Computed values

- face-centered cubic Au(100) grown on rhombohedral NaInSe2(10-14): r2SCAN+rVV10 shortest distance across the interface 2.77 Å, interface dipole potential step ΔV 1.03 eV
- orthorhombic V5B6(101) surface (space group Cmmm): DFT (r2SCAN) γ_surf 3.38 J m⁻²
- 1L-ZrS2/1L-PdS2: r2SCAN+rVV10 with HSE06 band edges (remark: this method failed a lab check: barrier for holes) VBM of PdS2 relative to ZrS2 0.716 eV
- hexagonal Cd(0001)/cubic C(111) contact, lattice match 3: r2SCAN+rVV10 with HSE06 band edges (remark: this method failed a lab check: a barrier's change between two metals on one substrate) n-SBH 4.12 eV, p-SBH 1.18 eV